First-principles data

Crystal & Symmetry & Case & Method & Remark & Result & observed \\
\hline
trigonal AlGaSb2 & P3m1, no. 156 & +0.5% axial strain in the [1-100] direction & LDA & - & average strain perpendicular to the loading direction -0.119 % & - \\
orthorhombic Ru3MoLi4P4 & Amm2, no. 38 & - & PBE & - & theoretical band gap 0.00 eV & - \\
ScCuOSe & Pmm2 & - & r2SCAN & - & cell volume per atom 16.1 Å³ per atom & - \\
spinel CdAl2O4 & Fd-3m & +1.6% uniaxial strain along [001] & PBEsol & - & lowest ω_opt(Γ) (< 0 if imaginary) 134.8 cm^-1; average ε∞ 3.757; zero-frequency electronic refractive index (directional average) 1.938; ne − no 0.010 & - \\
trigonal Sc2Ge2Te5 & P-3m1, no. 164 & - & LDA & - & cell volume per atom 27.1 Å³ per atom & - \\
orthorhombic VTiZr2Si4 & Pmmm, no. 47 & external pressure of 2.5 GPa & PBE & - & cell volume per atom 15.6 Å³ per atom & - \\
beta-lithium sulfate & - & -2.25% axial strain in the [010] direction & HSE03 & - & theoretical band gap 7.89 eV & - \\
zinc-blende CdTe & F-43m & +1.2% biaxial strain in the (001) plane & PBE & - & ρ 5.452 g/cm³; average nearest-neighbour interatomic distance 2.874 Å; minimum first-shell coordination distance d_min of Cd 2.874 Å; longest Cd–X distance (X = first-shell neighbor) 2.874 Å; strain perpendicular to the (001) plane -1.571 % & unstrained CdTe (cubic, F-43m): density = 5.86 g/cm³ \\
LiAg2Sb & Fm-3m & - & PET-MAD-S 1.6 (machine-learned potential) & - & lowest ω_opt(Γ) (< 0 if imaginary) 74.23 cm^-1 & - \\
tetragonal bismuth antimonide & P4/mmm, no. 123 & starting from the P4/mmm structure & PET-OMat-S (machine-learned potential) & - & cell volume per atom 33.0 Å³ per atom & - \\
WReSe3Te & P3m1 & - & rev-vdW-DF2 & without LO-TO splitting & highest Γ-point phonon frequency 292 cm^-1 & - \\
hexagonal BaCaH4 & P-6m2, no. 187 & - & PBEsol & - & theoretical direct band gap 2.155 eV & - \\
rhombohedral Cd5S3Se2 & R3m, no. 160 & - & LDA & - & cell volume per atom 25.4 Å³ per atom & - \\
tetragonal V2NdCaO5 & P4/mmm, no. 123 & - & PBEsol & doubtful: the cells may be in different spin or electronic states, so their differences needn't come from the stated change & DOS near EF (about ±0.2 eV) 1.075 states/eV per atom; DOS spin polarization near EF 56.02 % & - \\
CuO2 & Fd-3m & - & PBEsol & - & DOS near EF (about ±0.4 eV) 1.110 states/eV per atom; maximum site-projected spin moment 0.000 μB & - \\
orthorhombic Hf4CN3 & Pmmm, no. 47 & -2.4% axial strain in the [001] direction & PBE & - & lattice parameter a 3.264 Å; b 4.561 Å; c-axis length 6.308 Å; ρ 13.58 g/cm³; average nearest-neighbour interatomic distance 2.260 Å; minimum first-shell coordination distance d_min of Hf 2.253 Å & - \\